tetragonal NaNbO2S in P4/mmm (under 15 GPa pressure) was studied in B3LYP+D3(BJ), where its calculated band gap equals 2.14 eV.
Within DFT (LDA), L10 FeNi (+1.5% strain along [100], no Poisson relaxation) is found to have a calculated band gap of 0.00 eV.
Within PBE0, tetragonal HfO8TiZr2 in I-42m (under uniaxial strain of +3% in the [100] direction) is found to have a calculated band gap of 5.78 eV.
Within PBEsol0, CdI2-type tin diselenide is found to have a calculated band gap of 1.47 eV. In experiments on it, the band gap is 1.0 eV (n-type).